Compound & Space group & Case & Theory & Remark & Result \\
\hline
La2LuScO6 & P-6m2 & - & SevenNet-0 (machine-learned potential) & - & volume 15.8 Å³/atom \\
NbRh & Pmma & (110) surface, 3.7 Å film & HSEsol & doubtful: it includes the strain energy of another functional's geometry & surface energy 2.57 J/m2 \\
Mn2HfWO8 & Cmmm & (010) slab, 3.5 Å film & HSE06 & not the ground state & magnetic moment 0.67 μB/atom \\
CuF3 (copper trifluoride) & - & neutral vacancy on the fluorine sublattice in a sheet, 32-atom cell & HISS & doubtful & electron affinity 9.66 eV \\
Mn2Fe4Co & R3m & (11-20) slab, 6.1 Å film & PBEsol & doubtful & density of states within about 0.2 eV of the Fermi level 1.253 states/eV per atom; spin polarisation near the Fermi level -19.48 %; largest spin moment on one atom 3.019 μB \\
Mo2N & Pmmn & neutral N vacancy, 24-atom cell, N-rich & LDA & doubtful: it includes the strain energy of another functional's geometry & formation energy 2.87 eV \\
ScPdAuZn & F-43m & (110) surface, 11.3 Å film & HSE06 & - & work function 3.96 eV \\
CdI2-type hafnium(IV) telluride & - & - & vdW-DF-C09 & - & density of states within about 0.4 eV of the Fermi level 0.257 states/eV per atom \\
Sc5In3N8 & Fmm2 & neutral vacancy on the scandium sublattice (site 4 of 4), 32-atom cell & LDA & - & net spin moment of the cell 1.013 μB; largest spin moment on one atom 0.108 μB \\
Ga5PAs3Sb & Cm & - & LDA & doubtful: it includes the strain energy of another functional's geometry & formation energy -0.29 eV/atom \\
Sc4GeTe4 & C2/m & (110) slab, 15.1 Å film & LDA & - & ionization potential 4.55 eV \\
Be4FeSi & F-43m & - & LMBJ & - & calculated widest gap near the Fermi level 0.653 eV; calculated gap between filled and empty levels 0.653 eV \\
SrLaScSnO6 & R3 & - & HLE16 & - & hole mass (harmonic mean over directions) 2.518 m_e \\
orthorhombic lanthanum copper oxide & - & substitutional aluminum impurity at the copper site, 1 in 4 & r2SCAN & - & density of states within about 0.4 eV of the Fermi level 0.088 states/eV per atom \\
CrMnCoSi & F-43m & - & r2SCAN & doubtful & longitudinal speed of sound in a polycrystal 6.038 km/s; transverse speed of sound in a polycrystal 2.433 km/s; elastic Debye temperature 354.9 K \\
Ti3Se4 & C2/m & (010) slab, 5.2 Å film & PBEsol & - & surface energy 0.85 J/m2 \\
TaAs2 (tantalum diarsenide) & - & (101)-oriented slab, about 10 Å thick, with Si for the outermost As & PBEsol & - & mean distance to the nearest neighbour 2.633 Å; height between the outermost atoms 8.238 Å; distance from a replaced site to the nearest atom of the rest of the film 2.594 Å \\
Hf4NbS10 & C2/m & sheet, 2 layers & rVV10 & - & cleavage energy 0.42 J/m2 \\
Zr3TaS8 & R-3m & substitutional bismuth impurity at the tantalum site, 1 in 4 & HSE06+D3(BJ) & - & substitution energy 2.18 eV \\
V3W6Cr2 & C2/m & (110) slab, 12.7 Å film & r2SCAN+rVV10 & doubtful: it includes the strain energy of another functional's geometry & surface energy 3.88 J/m2 \\
La3W2N6 & I4/mmm & (101) slab, 7.8 Å film & r2SCAN & - & mean distance to the nearest neighbour 2.114 Å; distance between the film's outermost nuclei 7.447 Å; shortest distance between two atoms 1.807 Å \\
Sr2Ca3Bi2O2 & P-4m2 & - & PBEsol & - & hole mass (harmonic mean over directions) 0.177 m_e; shear modulus (Hill average) 28.45 GPa; Young's modulus (Hill average) 71.86 GPa; highest zone-centre vibration of the computed cell 419.4 cm⁻¹; energy of mixing from Sr5Bi2O2 and Ca5Bi2O2 in the P4/mmm structure 10.68 meV/atom; Poisson's ratio (Hill average) 0.263 \\
Mg2C3 (dimagnesium tricarbide) & C2/m & (100) slab, 14.0 Å film & r2SCAN+D3(BJ) & - & electron affinity 3.00 eV \\
HfNb2Ti3C6 & C2/m & neutral vacancy on the titanium sublattice (site 1 of 2), 36-atom cell, from the pure elements & r2SCAN+SOC & doubtful: it includes the strain energy of another functional's geometry & formation energy 7.58 eV \\
LiLaC2O6 & C2/c & substitutional sulfur impurity at the oxygen site (site 3 of 3), 1 in 24 & M06-SX & - & calculated widest gap near the Fermi level 5.961 eV; calculated gap between filled and empty levels 5.961 eV \\
CdHg3Se2Te2 & R3m & - & LDA & doubtful: it includes the strain energy of another functional's geometry & formation energy -0.22 eV/atom \\
Np2NSb & R-3m & - & HSE06 & - & calculated band gap 0.00 eV \\
ilmenite nickel titanium oxide & - & substitutional molybdenum impurity at the titanium site, 25% Mo & LDA+U & not the ground state; doubtful & net spin moment of the cell 6 μB; largest spin moment on one atom 1.618 μB \\
SnSiGe2 & C222 & neutral Si vacancy (site 1 of 2), 24-atom cell & r2SCAN & - & mean outward shift of the defect site's first shell of neighbours -0.129 Å; largest shift of a host atom 0.308 Å \\
GeSbTe3 & - & substitutional arsenic impurity at the germanium site in a sheet, 14.3% As & HSE06 & doubtful & work function 5.04 eV \\
C3NH5Br & P-1 & sheet, 1 layer & HSE06+D3 & - & electron affinity 2.63 eV \\
Y6AuSe5 & C2/m & substitutional phosphorus impurity at the selenium site (site 3 of 3), 20% P & SCAN+rVV10 & - & density of states within about 0.4 eV of the Fermi level 0.402 states/eV per atom \\